DFT results

## ScC$_2$N$_3$Te (Pmma, orthorhombic)
r²SCAN+rVV10 results
magnetic moment: 0.00 Bohr magnetons per atom

## BiPdSe (P213)
GGA-PBEsol results
ξ$_0$ (clean limit): 2570 nm
electron–phonon coupling constant times mean square phonon energy: 77 meV²
clean-limit London penetration depth: 75 nm
Allen–Dynes logarithmic average frequency: 11.2 meV

## sodium copper sulfide NaCu$_4$S$_4$ (P$\bar{3}$m1, trigonal)
GGA-PBEsol results
electron–phonon coupling constant times mean square phonon energy: 90 meV²
Allen–Dynes logarithmic average frequency: 11.5 meV

## LiUSiO$_5$ (Pnma, orthorhombic)
r²SCAN results
computed lowest direct bandgap: 1.76 eV

## cassiterite (tin dioxide)
r²SCAN with independent particles and HSE06's gap, at 589 nm results
birefringence Δn at 589 nm for a photon energy below the direct gap: 0.074
refractive index at 589 nm (for photon energies below the direct gap): 1.98

## thallium samarium selenide TlSmSe$_2$ (R$\bar{3}$m, rhombohedral), carriers: both
PBEsol, with HSE06's band energies results
conduction-band density-of-states mass from the HSE06 band structure: 2.49 m₀
mobility of holes along the most favourable axis, computed using full matrix elements: 160 cm²/(V s)
basal-plane hole mobility (tetragonal, trigonal or hexagonal crystal): 110 cm²/(V s)
mobility of holes in the c direction for tetragonal, trigonal or hexagonal symmetry: 160 cm²/(V s)
hole mobility weighted by the density-of-states effective mass to the power 3/2: 17 cm²/(V s)
hole transport relaxation time τ$_h$: 19 fs

## LiTaOF$_4$ (Imm2, orthorhombic)
PBE0 results
formation energy: -3.29 eV atom⁻¹

## zinc hydroxyfluoride (Cc, monoclinic)
r²SCAN, of the electrons alone, at long wavelengths results
refractive index (RI): 1.495
n$_{max}$ − n$_{min}$: 0.059